First-principles data

Crystal  Case  Functional  Remark  Result
silanol-terminated SiO₂(101) in the α-cristobalite structure, αOH = 4.9 OH/nm² (single silanols only)  reaction O-Cr(acac)2* + H2O → O-Cr(OH)(acac)* + Hacac (co-reactant's ligand exchange; following O-H* + Cr(acac)3 → O-Cr(acac)2* + Hacac; the grafted Cr is bonded to one O and one OH of the surface), in-plane supercell area 1.63 nm²  HSE06-D3(BJ)//r2SCAN+rVV10  r2SCAN+rVV10 missed its lab check on barriers; a lower path may exist; the saddle may be that of another motion  Ea from the adsorbed state 1.17 eV; relative energy of the transition state (zero = separated reactants) 0.34 eV; activation energy of the reverse reaction starting from the adsorbed products 0.06 eV
silicon (001)-2x1 passivated with hydrogen except at the sites involved  reaction SnH3* + H* → SnH2* + H2(g) (elimination from an adsorbed fragment; the group's H leaves with the other site's H) at the two atoms of one dimer (Si-SnH3 and Si-H), A_cell = 2.36 nm²  RPBE//r2SCAN+rVV10  not checked against measurements  reaction barrier 1.93 eV; overall kinetic barrier (largest E_later − E_earlier over all pairs of states, counting desorption) 1.93 eV
H-terminated Ge(110) (one H per surface Ge atom)  etch step (*Ge)(*GeH)2GeF + HF(g) → (*GeH)2GeF2 + *GeH (HF breaking the Ge-Ge back bond), A_cell = 1.36 nm²  r2SCAN+rVV10  this method missed its lab check on barriers  Ea (from the adsorbed state) 1.77 eV; transition state energy ETS referenced to the free reactants 1.33 eV; reverse barrier 1.39 eV
β-Si3N4(0001) with 6.0 NH2 and 6.0 NH per nm²  etch step (*N)2(*NH)GeF + HF(g) + H2O(g) → (*N)2GeF2···*NH2 + H2O(g) (HF adding across the Ge-N back bond (to *NH), with H2O as the proton's relay; Ge in place of the reacting Si atom), 1.50 nm² cell  RPBE//r2SCAN+rVV10  r2SCAN+rVV10 missed its lab check on barriers; a proton is already shared or passed in the adsorbed state  Ea (from the adsorbed state) 1.46 eV; overall barrier height (greatest energy of any state above any preceding one, desorption steps included) 1.46 eV
hydroxylated cubic bixbyite In₂O₃(111) with 3.4 bridging OH groups per nm²  reaction O-H* + InEt2(hmds) → O-InEt2* + SiMe3(NHSiMe3) (first ligand exchange; hmds = bis(trimethylsilyl)amido), in-plane supercell area 1.78 nm²  RPBE//r2SCAN+rVV10  r2SCAN+rVV10 missed its lab check on barriers  Ea from the adsorbed state 0.24 eV; relative energy of the transition state (zero = separated reactants) 0.59 eV; activation energy of the reverse reaction starting from the adsorbed products 0.36 eV
H-covered InN(0001)  reaction SiH2Cl2(g) + H* → SiH2Cl* + HCl(g) (exchange with a surface group; the molecule's Cl atom bonds to the surface group's H atom, and the rest of the molecule stays on the surface) at a surface In atom, H on three top atoms in four, 1.30 nm² cell  r2SCAN+rVV10  not checked against measurements; other bonds change too  forward barrier from an intermediate state 1.38 eV; relative energy of the transition state (zero = separated reactants) 0.10 eV; activation energy of the reverse reaction starting from an intermediate 0.98 eV; overall kinetic barrier for reaction and desorption (largest cumulative climb between any state and a later one) 1.81 eV
hydroxylated monoclinic HfO₂(-111), with 2.3 terminal OH and 2.3 bridging OH per nm²  reaction O-H* + GaCl3 → O-GaCl2* + HCl (first ligand exchange), A_cell = 1.31 nm²  rev-vdW-DF2//r2SCAN+rVV10  r2SCAN+rVV10 missed its lab check on barriers; a higher saddle may lie on the way  activation energy Ea measured from the adsorbed state 1.26 eV; transition state energy ETS referenced to the non-interacting reactants -1.08 eV; backward barrier from an intermediate 0.77 eV; overall kinetic barrier (largest E_later − E_earlier over all pairs of states, counting desorption) 1.28 eV
Si₀.₅Ge₀.₅(100)-(2×1):H (one H per dimer atom)  etch step (*Ge)(*Si)(*SiH)GeH + HF(g) → (*Ge)(*SiH)GeHF + *SiH (HF breaking the Ge-Si back bond), reactive Ge (initial bond lengths to H, Si, Si, Ge of 1.54, 2.40, 2.46, 2.44 Å), scission of the 2.40 Å bond, 1.22 nm² supercell  HSE06-D3(BJ)//r2SCAN+rVV10 with a ωB97M-V cluster correction  r2SCAN+rVV10 missed its lab check on barriers; one random arrangement of the alloy  Ea (from the adsorbed state) 2.07 eV; transition state energy ETS referenced to the free reactants 1.88 eV; reverse barrier 1.62 eV; overall Ea (max. rise from any state to a later state) 2.07 eV
TaN(0001) (θ phase), NH-terminated with every next-layer N site filled by NH  reaction N-Ta(NtBu)(NEt2)2* + H → N-Ta(NtBu)(NEt2)(NEtCHMe)* + H2 (hydrogen abstraction by a radical; following N-H* + Ta(NtBu)(NEt2)3 → N-Ta(NtBu)(NEt2)2* + HNEt2; the grafted Ta is bonded to one N of the surface), in-plane supercell area 0.89 nm²  r2SCAN+rVV10  not checked against measurements; no saddle was found  activation barrier from the start of the path 0.00 eV
otherwise clean InSb(110) surface  reaction CH3* + H* → CH4(g) (recombinative desorption) at two bonded surface atoms (In-CH3 and Sb-H), in-plane supercell area 1.80 nm²  HSE06-D3(BJ)//r2SCAN+rVV10  r2SCAN+rVV10 missed its lab check on barriers  activation energy barrier (Ea) 1.42 eV; activation energy of the reverse reaction starting from the adsorbed products 2.28 eV
bare Ta(110) facet  reaction H2O → OH* + H* (dissociative adsorption), in-plane supercell area 1.23 nm²  RPBE//r2SCAN+rVV10  r2SCAN+rVV10 missed its lab check on barriers  Ea from the adsorbed state 0.21 eV; relative energy of the transition state (zero = separated reactants) 0.01 eV; reverse barrier 2.41 eV
amorphous Si2N2O with 1.7 NH2, 3.4 OH and 3.4 NH per nm²  reaction NH2* + H2O → OH* + NH3 (surface group's replacement), A_cell = 1.18 nm²  rev-vdW-DF2//r2SCAN+rVV10  not checked against measurements; its edge-sharing tetrahedra may be unusually reactive; one patch of a glass that a learned potential made  activation energy Ea measured from the adsorbed state 1.15 eV; transition state energy ETS referenced to the non-interacting reactants 0.32 eV; Ea,rev (from adsorbed products) 0.79 eV
bare amorphous Al2O3  etch step CH3F(g) → CH3 (on 1 O) + F (on 1 Al), with the surface's O-Al and O-Al formed, and O-Al parted (CH3F breaking its C-F bond), 1.11 nm² cell  r2SCAN+rVV10  not checked against measurements; one patch of a glass that a learned potential made  Ea (from the adsorbed state) 1.19 eV; transition state energy ETS referenced to the free reactants 0.24 eV; reverse barrier 2.35 eV
bare Re(0001)  reaction W(CO)6 → W(CO)5* + CO* (dissociative adsorption), 1.05 nm² cell  RPBE//r2SCAN+rVV10  r2SCAN+rVV10 missed its lab check on barriers; a barrierless path may exist; a higher saddle may lie on the way; a lower path may exist; the saddle may be that of another motion  Ea from the adsorbed state 0.23 eV; relative energy of the transition state (zero = separated reactants) -0.39 eV; reverse barrier 0.27 eV; energetic span of the reaction path (largest rise from any state to a later one) 1.09 eV
hydrogenated amorphous Si network (H₁₂Si₁₀₈) in which 10% of the atoms are H  reaction Si-H + HBr → Si-Br + H2 of one molecule with one Si-H bond, reaction at the bond whose TS lies lowest of those examined  r2SCAN+rVV10  barely checked against measurements; a learned potential made the glass; probably about 0.2 eV too low, to judge by coupled cluster on molecules; the molecule may have easier ways to react; a higher saddle may lie on the way  barrier height from the molecule's lowest-energy configuration adjacent to the bond 0.17 eV
bare InP(110)  reaction H2S(g) → SH* + H* (dissociative adsorption; SH goes to the In atom and H to the P atom) at two top atoms that face each other across a trough (bare In and bare P), A_cell = 1.47 nm²  rev-vdW-DF2//r2SCAN+rVV10  r2SCAN+rVV10 missed its lab check on barriers  activation energy Ea measured from the adsorbed state 0.19 eV; transition state energy ETS referenced to the non-interacting reactants -0.63 eV; reverse barrier 0.22 eV
Pd(111) whose terrace holds 3.8 Cl atoms per nm²  etch step *PdCl + *Cl → PdCl2(g) (the Pd is an adatom, and takes Cl from the terrace), 1.05 nm² slab cell  rev-vdW-DF2//r2SCAN+rVV10  not checked against measurements; its electronic state is in doubt; the saddle may be that of another motion  forward activation energy 0.04 eV; Ea,rev (from the adsorbed products) 0.44 eV
hydroxylated ZrO₂ (monoclinic) (-111), 4.5 bridging OH/nm^2  reaction O-Zr(C5H5)(NMe2)2* → O-ZrH(C5H5)(NMe2)* + MeN=CH2 (β-hydride elimination; following O-H* + ZrCp(NMe2)3 → O-Zr(C5H5)(NMe2)2* + HNMe2; the grafted Zr is bonded to two O of the surface), in-plane supercell area 1.33 nm²  RPBE//r2SCAN+rVV10  not checked against measurements; a lower path may exist; the saddle may be that of another motion  activation energy barrier (Ea) 1.89 eV; activation energy of the reverse reaction starting from the adsorbed products 1.15 eV
HfSiO₄ glass  reaction Si-O + CH3OH → Si-OCH3 + H-O of one molecule with one Si-O bond, attack on Si in one SiO4 unit, breaking a representative 1.63 Å bond to the O that bridges 1 Si and 1 Hf at 137°  r2SCAN on r2SCAN+rVV10 geometries  barely checked against measurements; a learned potential made the glass; other bonds change too; probably about 0.2 eV too low, to judge by coupled cluster on molecules; the search is unsure in glasses with a metal; the highest of 2 saddles; includes the molecule's move from another atom, where it may react more easily; the attacked bond doesn't fully break; a higher saddle may lie on the way  barrier height from the molecule's lowest-energy configuration adjacent to the bond 1.92 eV
4H-SiC(000-1) fully terminated with H, one per surface C atom  etch step (*Si)3CH + O(g) → (*Si)3C• + OH(g) (O• taking H), 0.98 nm² slab cell  r2SCAN+rVV10  this method missed its lab check on barriers; on the hexagonally stacked one of this polytype's two terraces; semilocal DFT tends to lower or remove radicals' barriers; the gas has taken charge in one state, which semilocal DFT tends to put too low  Ea from the adsorbed state 0.05 eV
GaN(000-1) with adsorbed H  reaction NH2(g) + H* → NH3(g) (abstraction by a radical) at a surface N atom, 0.75 ML H coverage, 1.05 nm² surface cell  r2SCAN+rVV10  this method missed its lab check on barriers  Ea from the adsorbed state 0.37 eV; relative energy of the transition state (zero = separated reactants) -0.09 eV; activation energy of the reverse reaction starting from the adsorbed products 0.46 eV; overall kinetic barrier for reaction and desorption (largest cumulative climb between any state and a later one) 0.46 eV
otherwise H-terminated Ge(110)  reaction F* + H* → HF(g) (recombinative desorption) at two top atoms that face each other across a trough (Ge-F and Sn-H), in-plane supercell area 1.36 nm²  HSE06-D3(BJ)//r2SCAN+rVV10  r2SCAN+rVV10 missed its lab check on barriers  activation energy barrier (Ea) 1.24 eV; activation energy of the reverse reaction starting from the adsorbed products 0.09 eV; overall kinetic barrier for reaction and desorption (largest cumulative climb between any state and a later one) 1.69 eV
MgCl₂ (10-14) surface  ligand transfer Cl* + BBr3 → Br* + BClBr2, which hands Br to a top Mg atom (originally bonded to 5 Cl), 1.56 nm² slab cell  RPBE//r2SCAN+rVV10  r2SCAN+rVV10 missed its lab check on barriers; a lower path may exist; the saddle may be that of another motion  activation barrier relative to the initial state 0.91 eV; apparent activation barrier relative to the separated reactants 1.18 eV; Ea,rev (from the adsorbed products) 1.05 eV; overall barrier height with desorption, max(Ej − Ei) for state j after state i 1.18 eV
In₀.₅Ga₀.₅As(110) (clean surface)  etch step *GaBr2 + HBr(g) → *GaBr2-Br + H (on 1 As), where Br is shared with In (HBr splitting its H-Br bond; once the site has reacted with 2 HBr), A_cell = 1.46 nm²  r2SCAN+rVV10  not checked against measurements; the alloy is an ordered stand-in; the molecule first splits at other atoms  ΔE‡ from an intermediate 1.06 eV; transition state energy ETS referenced to the free reactants -0.27 eV; reverse activation barrier measured from an intermediate state 1.25 eV